{"compound": "Zn2GaO2N", "space_group": "No. 36", "system": "neutral Zn vacancy defect (Vac_Zn), Zn-rich", "method": "DFT-r2SCAN", "defect formation energy [eV]": 5.30}